With r2SCAN+U+rVV10, we obtain for NiSc2SbO6 (P-1, triclinic) a largest atomic magnetic moment of 1.69 μB, a magnetisation μ_0M of 0.00 T and an energy of the lowest non-ferromagnetic order relative to the ferromagnetic state of -27 meV per magnetic atom.